Calculated properties

PET-OMAD-S (machine-learned potential) gives MoGe [P4/nmm, tetragonal] a lowest optical phonon at the zone centre (negative if imaginary) of 160.6 cm⁻¹. HSE06 predicts that KBr2 [C2/m] has a lowest optical phonon at the zone centre (negative if imaginary) of 28.69 cm⁻¹. PBEsol gives Mg2ZnCdPt2O8 [Imm2, orthorhombic] (+1% uniaxial strain along [010], other dimensions held) a lowest optical phonon at the zone centre (negative if imaginary) of 104.4 cm⁻¹. HISS+SOC predicts that TiHfZr2 [P4/mmm, tetragonal] has a lowest optical phonon at the zone centre (negative if imaginary) of 99.48 cm⁻¹. HSE06 gives YAuIn [P-62m, hexagonal] a lowest optical phonon at the zone centre (negative if imaginary) of 69.62 cm⁻¹. r²SCAN+D3(BJ) predicts that Bi3SbS3Te3 [Pm, monoclinic] (-1.6% uniaxial strain along [010]) has a lowest optical phonon at the zone centre (negative if imaginary) of -31.12 cm⁻¹. SevenNet-0 (machine-learned potential) predicts that Sc6WO12 [R-3, rhombohedral] (+1.8% shear strain between [1-100] and [0001]) has a lowest optical phonon at the zone centre (negative if imaginary) of 130.8 cm⁻¹. PET-OMat-S+D3(BJ) (machine-learned potential) predicts that As2Se3 [C2/m] (+1.5% uniaxial strain along [100]) has a lowest optical phonon at the zone centre (negative if imaginary) of 54.56 cm⁻¹. MACE-MPA-0 (machine-learned potential) predicts that Ti3ZnAl2 [P4/mmm] has a lowest optical phonon at the zone centre (negative if imaginary) of 120.3 cm⁻¹. r2SCAN predicts that MgSc2SnO6 [R3] (at 4 GPa) has a lowest optical phonon at the zone centre (negative if imaginary) of 198.8 cm⁻¹, a mean electronic relative permittivity of 3.976, a long-wavelength refractive index (mean over directions) of 1.994 and a birefringence (extraordinary less ordinary index) of -0.057. r2SCAN predicts that In3AlP2As2 [Amm2] (+0.5% uniaxial strain along [001]) has a lowest optical phonon at the zone centre (negative if imaginary) of 47.56 cm⁻¹. WC predicts that ZnGa2SiP4 [I-42m, tetragonal] has a lowest optical phonon at the zone centre (negative if imaginary) of 96.05 cm⁻¹. r²SCAN+D3(BJ)-ATM gives Li2In2Se3Te [C2] a lowest optical phonon at the zone centre (negative if imaginary) of 57.42 cm⁻¹, a mean electronic relative permittivity of 5.706 and a long-wavelength refractive index (mean over directions) of 2.389. r2SCAN predicts that Li3ClI2 [Imm2, orthorhombic] (-0.75% biaxial strain in the (001) plane) has a lowest optical phonon at the zone centre (negative if imaginary) of 44.62 cm⁻¹, a mean electronic relative permittivity of 2.905 and a long-wavelength refractive index (mean over directions) of 1.704. PBEsol gives B4PAsSb2 [Pmm2] (at 3 GPa) a lowest optical phonon at the zone centre (negative if imaginary) of 106.8 cm⁻¹, a mean lattice thermal conductivity at 300 K of 155.4 W/(m K) and a mean lattice thermal conductivity at 300 K with a single isotope of each element of 185.1 W/(m K). PET-MAD-S 1.6 (machine-learned potential) gives SrLaAg2P2 [P-3m1, trigonal] a lowest optical phonon at the zone centre (negative if imaginary) of 81.00 cm⁻¹. HSE06 predicts that NbMo3 [Immm] has a lowest optical phonon at the zone centre (negative if imaginary) of 183.4 cm⁻¹. r2SCAN gives RbLiCl2 [P4/nmm, tetragonal] (+2.4% uniaxial strain along [001]) a lowest optical phonon at the zone centre (negative if imaginary) of 40.23 cm⁻¹, a mean electronic relative permittivity of 2.416, a long-wavelength refractive index (mean over directions) of 1.554 and a birefringence (extraordinary less ordinary index) of -0.019. PBEsol predicts that Ga7AlN4P4 [P3m1] has a lowest optical phonon at the zone centre (negative if imaginary) of 43.11 cm⁻¹. PBEsol gives Hf3SiO8 [Immm, orthorhombic] a lowest optical phonon at the zone centre (negative if imaginary) of 47.66 cm⁻¹, a mean electronic relative permittivity of 4.688 and a long-wavelength refractive index (mean over directions) of 2.165. PET-OMat-S (machine-learned potential) predicts that TaCu2Ga3 [P4/mmm] has a lowest optical phonon at the zone centre (negative if imaginary) of 44.12 cm⁻¹. HSE06+D3 predicts that oxygen (O) [P4_2/mnm, tetragonal] (remark: doubtful: two programs disagree under rVV10) has a lowest optical phonon at the zone centre (negative if imaginary) of -37.16 cm⁻¹. SevenNet-l3i5 (machine-learned potential) predicts that BaLaZn2Si2 [P-3m1, trigonal] (+2% biaxial strain in the (0001) plane) has a lowest optical phonon at the zone centre (negative if imaginary) of 54.71 cm⁻¹. HSE06 gives Mg2Cd3Se3Te2 [R3m, rhombohedral] a lowest optical phonon at the zone centre (negative if imaginary) of 24.23 cm⁻¹.